First-principles data

| Formula | Symmetry | Case | experiment | Method | Result |
|---|---|---|---|---|---|
| Zn6SeS5 | P-62m | - | - | r2SCAN | calculated lowest direct band-gap energy E_dir 0.790 eV |
| CaMgTe2 | R-3m | - | - | r²SCAN0 | calculated lowest direct band-gap energy E_dir 4.284 eV |
| RbLiCdTe2 | I-4m2 | - | - | DD-PBE0 | calculated lowest direct band-gap energy E_dir 2.341 eV |
| Ba6Cu2AuBi3 | Immm | - | - | HISS | calculated lowest direct band-gap energy E_dir 0.853 eV; hole eff. mass (directional harmonic avg.) 0.298 m0 |
| LiAlO2 | I-42d | - | - | HISS | calculated lowest direct band-gap energy E_dir 8.356 eV |
| Ga2STe2 | Imm2 | - | - | DD-r²SCANH | calculated lowest direct band-gap energy E_dir 2.534 eV |
| HgMg2SSe2 | P3m1 | - | - | MS-B86bl | calculated lowest direct band-gap energy E_dir 0.826 eV |
| AgGaSe2 | R-3m | on the lattice of AgAlSe2 | unstrained AgGaSe2 (chalcopyrite, I-42d): band gap 1.8 eV (298 K) | HSE03 | calculated lowest direct band-gap energy E_dir 1.055 eV |
| Rb2AgRhH6 | P-3m1 | -1.5% biaxial strain in the (0001) plane | - | HSE06 | calculated lowest direct band-gap energy E_dir 3.401 eV |
| LuAlO3 | R32 | on the lattice of GaAlO3 | - | r2SCAN | calculated lowest direct band-gap energy E_dir 5.630 eV |
| HgI | I4/mmm | - | - | rVV10 | calculated lowest direct band-gap energy E_dir 1.509 eV |
| ordered Ba0.5Sr1.5MgAs2 | Cm | +0.75% uniaxial strain along [001] | - | HSE06 | calculated lowest direct band-gap energy E_dir 1.668 eV |